First-principles data

Formula, Symmetry, System, Method, Remark, Result
Ta3Nb2Fe, Cmmm, "(100) surface, 9.0 Å film", r2SCAN meta-GGA, -, surface energy 2.33 J/m²
Zr3S2Se4, #12, "free-standing 2D crystal, 2 layers", TM, -, ionization energy 5.85 eV
(010)-oriented MgHgSe2 surface, #8, 10.7 Å film, DFT (PBEsol), -, electron affinity 4.47 eV
HgZnSe2, #115, -, HSE06 hybrid DFT, -, lattice constant a 4.179 Å; lattice constant c 5.980 Å
Nb2Co3Zn2, R-3m, "(0001) surface, 6.3 Å film", PET-OMat-S (machine-learned potential), -, surface energy 1.06 J/m²
MgCu4In, #216, "Zn_In, 1 in 4", r2SCAN meta-GGA, -, lattice constant a 6.953 Å; mean distance from the doped site to its 16 nearest neighbours 2.882 Å; change in volume per atom -1.400 %
Cr15Ge, #221, -, DFT-LDA, -, density of states within about 0.4 eV of the Fermi level 0.758 states/eV per atom; largest spin moment on one atom 0.000 μB
YRh7, #225, "Pd_Rh (next to 12 Rh), 1 in 28", r2SCAN meta-GGA, -, lattice constant a 7.809 Å; mean distance from the doped site to its 12 nearest neighbours 2.786 Å; change in volume per atom 0.343 %
Cs2PdTe2, #71, -, r2SCAN meta-GGA, -, volume 39.1 Å³ per atom
Ga3AlN3P, #6, "O_N (site 1 of 3), 1 in 12", r2SCAN meta-GGA, -, lattice constant a 5.477 Å; lattice constant b 3.340 Å; lattice constant c 5.756 Å; mean distance from the doped site to its 4 nearest neighbours 2.046 Å; change in volume per atom 0.658 %
rutile ruthenia, -, -, optB88-vdW, -, density of states within about 0.4 eV of the Fermi level 0.711 states/eV per atom
dicobalt nitride (Co2N), #58, "(100) surface, 4.2 Å film", TASK, "doubtful: the average over energy may be far from the value at the Fermi level itself, and can even change the other way", density of states within about 0.2 eV of the Fermi level 0.922 states/eV per atom
Mg5S4Te, I4/m, -, r2SCAN meta-GGA, -, formation energy -1.48 eV per atom
CaAu2Zn5, #71, "neutral Au_Zn (10-fold site), 24-atom cell, from the pure elements", vdW-DF-C09, doubtful: it includes the strain energy of another functional's geometry, formation energy -0.23 eV
Mg2TaPd9, #123, "neutral V_Pd (site 3 of 4), 24-atom cell", r2SCAN meta-GGA, -, density of states within about 0.4 eV of the Fermi level 0.604 states/eV per atom
(110)-oriented fcc platinum surface, -, 9.7 Å film, r2SCAN meta-GGA, -, density of states within about 0.2 eV of the Fermi level 1.707 states/eV per atom